{"compound": "PdCuO2", "space_group": "R-3m", "method": "TM", "density of states within about 0.2 eV of the Fermi level [states/eV per atom]": 0.824, "mean Fermi velocity [10⁵ m/s]": 2.883}